DFT results

compound, case, method, remark, Hf 4f7/2 CLS relative to the substrate component [eV]
clean monoclinic HfO2(001) slab, "surface Hf atom (bonded to 6 O; 0.8 Å below the adsorbate-free surface's top heavy atom) beside intact adsorbed iPrOH, areal coverage of 0.95 per square nanometer", HSE06 ΔSCF on r2SCAN+rVV10 geometries, "its lab check passed, but had no case like this; the surface is metastable, as it has a lower form; at best metastable, as a reacted form is lower; a bond of the surface opens; less sure for a transition metal in a compound", -0.19